Computed values

DFT-LDA run on ZrTe2 (zirconium telluride) (No. 194) finished: bulk modulus B0 = 35 GPa